DFT results

formula	space group	system	theory	remark	result
a-InGaZnO (In:Ga:Zn = 3:2:1)	-	O atom (bonded to 2 In and 1 Ga; 3.97 Å from the defect) at an O vacancy (charge +2; the missing O was bonded to 1 In, 1 Ga and 1 Zn; nearest metals In at 2.2 Å, Ga at 2.5 Å, Zn at 2.7 Å, Zn at 2.7 Å and In at 3.5 Å)	r2SCAN	such values missed their lab check; a learned potential made the glass	¹⁷O C_Q 3.85 MHz; quadrupolar asymmetry parameter η$_Q$ 0.28
N vacancy with added 2 H near the interface of pseudomorphic Al0.25Ga0.75N on GaN(0001)	-	1.6 Å into the GaN from interface 1, the Ga face, (0001), of GaN against Al0.25Ga0.75N	HSE06	one site in one model; its depth differs with its charge; not checked against measurements	binding energy of 2 H relative to free atoms (positive = bound), in charge state +2 before and after 3.59 eV
Re	P63/mmc	free-standing 0.48 nm thick (10-10) film, 4 atomic layers, both faces Re-terminated and cut 0.80 Å above the next layer	r2SCAN	-	geometry-optimised interlayer separation (layers 1 and 2 from the top) 0.666 Å; geometry-optimised interlayer separation (layers 2 and 3 from the top) 1.562 Å; geometry-optimised interlayer separation (layers 3 and 4 from the top) 0.666 Å
O on B's site beside O on N's site in free-standing monolayer h-BN	-	-	HSE06	the same atoms are lower as another defect; the conduction band edge is a weakly bound state; such values missed their lab check	(+/0) donor level below the conduction band 5.76 eV; (0/−) acceptor level below the conduction band 0.84 eV
HfSiO4	I41/amd	Mg on Si's site	DD-RSH-CAM	-	minimum Mg–O interatomic distance in charge state -2 1.84 Å; displacement of Mg from the lattice site in charge state -2 0.00 Å
the aqueous cleavage of the Ge-Si bond of GeH2(SiH3)-SiH3 (a cluster model of SiGe) by F⁻	-	no further explicit waters, etchant at 1 mol/L, direct path with no adduct	ωB97M-V/C-PCM//B3LYP-D4	this method missed its lab check; with so few waters the separated reactants lie too high, so the etchant seems too reactive	relative Gibbs energy of the pre-reactive complex (25 °C, separated reactants as zero) 16.6 kJ/mol; product-complex free energy at 25 °C, referenced to the free reactants 87.3 kJ/mol
rutile SnO2	P42/mnm	Al on Sn's site next to Sb on Sn's site, in its lowest form at each charge	HSE06	its two charges lie on unlike sites or axes; not checked against measurements	(+/0) donor level above the valence band 0.43 eV; pressure coefficient of ε(+1/0) − E$_V$ -6 meV/GPa; pressure derivative of the (+1/0) level depth below the conduction-band minimum 61 meV/GPa
adsorbate-free Cu(111)	-	reaction AlCl3 → AlCl2* + Cl* (dissociative adsorption), 0.88 nm² cell	r²SCAN+rVV10	the saddle covers only part of the step	Bader net atomic charge on the reacting Al atom, transition state 1.98 e; Bader net atomic charge on the reacting Cl atom, transition state -0.54 e
the reaction Hf(NH2)CpCl* → HfCp(NH)Cl* + H* on Hf/N-terminated HfN(100)	-	-	RPBE//rev-vdW-DF2	this method puts whole depositions too far uphill	reaction energy for separately adsorbed reactants and products -0.48 eV
gaseous Cr(CO)5(SMe2)	-	name: pentacarbonyl(dimethyl sulfide)chromium	B2GP-PLYP-D3(BJ)//ωB97X-D3(BJ)	not checked against measurements; spin-contaminated	adiabatic EA with the anion optimized to a complex of weakly interacting fragments 0.27 eV; vertical electron detachment energy of the weakly bound anionic fragment complex 2.19 eV
Au_3 cluster on the clean RuAl(110) surface	-	unreacted with the surface	r²SCAN+rVV10	this method missed its lab check; the program warned about an electronic state; the slab's magnetism may be an artefact	energy change on going from the flat-lying to the heaped or upright form 1.05 eV
bare anatase TiO$_2$(101)	-	ligand transfer O* + MoF6 → O-MoF5* + F*, which hands F to a top Ti atom (originally bonded to 5 O), 1.55 nm² cell	r²SCAN+rVV10	not checked against measurements	initial-state adsorption energy E$_{ads}$ (negative values indicate binding) -0.60 eV; ΔE from the separated reactants to the product -2.13 eV